First-principles data

[PBE0-D3(BJ) on r2SCAN+rVV10 geometries] non-crystalline GeS2, reaction Ge-S + HF → Ge-F + H-S of one molecule with one Ge-S bond, for cleavage of one 2.25 Å bond selected for a low transition-state energy, where the attacked Ge has 4 S neighbors and the departing S has 2 Ge neighbors, with an Ge–S–Ge angle of 104° (remark: a learned potential made the glass; the highest of 2 saddles; a higher saddle may lie on the way): theoretical gap of the cell at Γ (at the transition state) = 2.16 eV